Simulation summary

Crystal & Case & Functional & Remark & O-O distance at the transition state, a bond that the reaction breaks [Å] & Lower bound on the imaginary frequency of the transition state [cm-1] \\
\hline
adsorbate-free TiN(100) & etch step O3(g) → O (on 1 Ti) + O2 (on 2 Ti) (O3 breaking its O-O bond), surface unit cell of 1.16 nm² & r2SCAN+rVV10 & - & 1.61 & 461 \\
(100)-(2×1) Si$_{0.5}$Ge$_{0.5}$ with one H on each dimer atom & etch step H2O2(g) → H2O (near the surface, with no covalent bond to it) + O (on its neighbour Si and a further Si), with the surface's Si-Si parted (the first reaction of H2O2 near the Ge-Si back bond of (*Si)2(*SiH)GeH), near the site: one Si atom starts bonded to Si at 2.35, Ge at 2.38, Ge at 2.40, Ge at 2.41 Å, 1.22 nm² cell & r2SCAN+rVV10 & one random arrangement of the alloy & 1.70 & 385 \\